Calculated properties

Cu(100) slab, initially bare, with S surface coverage of 7.9 atoms per square nanometre, surface area of 1.01 nm² per cell by r²SCAN+rVV10 (remark: from a provisional projection) => average ICOHP of the S-Cu bonds for added S coordinated to 4 Cu -2.01 eV, ICOBI_avg (S–Cu) for added S with 4 S–Cu bonds 0.28